With r²SCAN, we obtain for orthorhombic Mn4Fe3NiGe4 (Imm2) (remark: doubtful) an energy of mixing from MnFeGe and MnNiGe in the P63/mmc structure of -5.049 meV/atom.